Computed values

r2SCAN with spin–orbit coupling run on CsNa2Cl3·2H2O in C2/c, holes finished: peak thermoelectric power factor per relaxation time at room temperature = 19 ×10¹⁰ W/(m K² s), peak thermoelectric power factor per relaxation time at 600 K = 17 ×10¹⁰ W/(m K² s), peak thermoelectric power factor per relaxation time at 900 K = 14 ×10¹⁰ W/(m K² s)
DFT-r2SCAN run on Ho2Au2In in P4/mbm finished: resistivity temperature coefficient α at room temperature = 0.34 % per K, volume resistivity at 77 K = 9.5 μΩ cm, ρ_wire (8 nm, 300 K, best of three axes) = 30 μΩ cm, electronic mean free path λ at room temperature weighted by contribution to the current = 4.5 nm, Drude scattering time τ at room temperature = 7.0 fs, electronic thermal conductivity from the Wiedemann–Franz law at room temperature = 17 W/(m·K)
DFT-r2SCAN run on ordered In₀.₅Al₀.₅O in R3̄m (remark: may be too low, without LO-TO splitting) finished: maximum phonon frequency = 798 1/cm
r2SCAN with spin–orbit coupling run on Bi₃Sr₅F in I4/mcm, free holes (remark: The undoped crystal's own electrons and holes change the coefficient by 10 μV/K or more up to 10¹⁸ per cm³ at 300 K, up to 10¹⁹ at 600 K and up to 10¹⁹ at 900 K, and the second set's often at heavier doping and lower temperature too. Those values hang on the gap, and on giving electrons and holes the same relaxation time. r2SCAN usually makes a gap too narrow. HSE06 gives these bands a gap of 0.01 eV) finished: thermoelectric power at room temperature and a carrier density of 1e+18 cm⁻³ = 229 μV K⁻¹, thermoelectric power at room temperature and a carrier density of 1e+19 cm⁻³ = 130 μV K⁻¹, thermoelectric power at room temperature and a carrier density of 1e+20 cm⁻³ = 50 μV K⁻¹